Computed values

r2SCAN with spin-orbit coupling, by independent particles and with the shift to HSE06's gap, where absorption reaches 1 per μm predicts that Ba2OTe in P4/nmm (gap: HSE06, wavelength: 589, thickness: 500) has a photon energy at which the absorption coefficient reaches 1 μm⁻¹ with spin-orbit coupling of 2.64 eV.
r2SCAN with spin-orbit coupling, by independent particles and with the shift to HSE06's gap, where absorption reaches 1 per μm predicts that SeBr2Cl2 in I-42m (gap: HSE06, wavelength: 589, thickness: 500) (remark: by direct transitions alone, 0.11 eV above the indirect gap) has a photon energy at which the absorption coefficient reaches 1 μm⁻¹ with spin-orbit coupling of 3.30 eV.
r2SCAN with spin-orbit coupling, by independent particles and with the shift to HSE06's gap, where absorption reaches 1 per μm predicts that CaAc2HfS6 in #14 (gap: HSE06, wavelength: 589, thickness: 500) has a photon energy at which the absorption coefficient reaches 1 μm⁻¹ with spin-orbit coupling of 3.25 eV.